Computed values

According to rVV10, Sn3Zr2S5Se5 in Cm has a volume of 25.3 Å³/atom.
According to r2SCAN+SOC, ZnIr2Zr in Fm-3m has a density of states within about 0.4 eV of the Fermi level of 0.187 states/eV per atom.
According to PBEsol, MnPd10 in C2/m has a net magnetic moment of 0.45 μB/atom.
At the r2SCAN level, a sheet of WReS4 shows a formation energy of -0.60 eV/atom.
According to SevenNet-l3i5 (machine-learned potential), GaCu2Mn in Fm-3m has a volume of 13.1 Å³/atom.
At the LDA level, a N_P center (site 8 of 8) in Ga7InP8 in R3m (1 in 24) shows a calculated gap between filled and empty levels of 0.092 eV.
At the HSE06 level, a Zn_Tl center in InTlNa2S4 in P2/m (1 in 4) shows a substitution energy of 0.29 eV.
According to HSE06, S substituting for F in BaRhF6 in R-3m (1 in 18) has a density of states within about 0.4 eV of the Fermi level of 0.003 states/eV per atom, a net spin moment of the cell of 2 μB and a largest spin moment on one atom of 0.678 μB.
According to PBEsol, Al3FeLa3Si2 in P-62m has a density of states within about 0.2 eV of the Fermi level of 0.610 states/eV per atom, a shear modulus (Hill average) of 50.26 GPa, a Young's modulus (Hill average) of 124.9 GPa, an elastic constant C11 of 117.3 GPa, an elastic constant C12 of 46.79 GPa and an elastic constant C13 of 64.56 GPa.
According to PBEsol, a Sb_Ti center in Ti2LaKO6 in P4/mmm (1 in 8) (remark: doubtful: two programs disagree under PBEsol) has a net spin moment of the cell of 0.450 μB.
At the r2SCAN+rVV10 level, the (110) surface of CrCuAl in P4/nmm (8.3 Å film) shows a work function of 4.98 eV.
According to HSE06, a Ge_P center in dittmarite-type KH2CoPO5 (1 in 4) has a net spin moment of the cell of 13 μB.
At the PBEsol level, Ge substituting for Si in SrPt2CuSi2 in P-3m1 (1 in 8) (remark: doubtful: it relaxed to a cell whose proportions differ from the given one's by over 8%) shows a substitution energy of 0.36 eV.
According to r2SCAN+D3(BJ), an Al_Mo center (site 2 of 2) in MoWS4 in R3m (16.7% Al) has a lattice constant a of 3.188 Å, a lattice constant c of 73.45 Å, a mean distance from the doped site to its 6 nearest neighbours of 2.426 Å and a change in volume per atom of 0.298 %.
According to PBEsol+DMFT, HfFeMnSi2 in I-4m2 has a largest lasting moment of a d shell in the paramagnet of 2.470 μB and a largest instantaneous moment of a d shell of 2.876 μB.
According to PBEsol, the AgAu2(100) surface in Pnma (5.8 Å film) has a surface energy of 1.24 J/m2.